Simulation summary

wurtzite AlN (space group P63mc), O on N's site next to a vacancy of N, charge -1, spin 1/2, about Cs symmetry, nucleus: Al with 2 N at 2.01 to 2.02 Å and 1 Al at 2.61 Å, with the most spin; DD-PBE0 on HSE06 geometries (remark: the isotropic part lacks core polarization); isotropic ²⁷Al hyperfine coupling a: 0.36 MHz; axial ²⁷Al hyperfine coupling b (A∥ = a + 2b): 17.2 MHz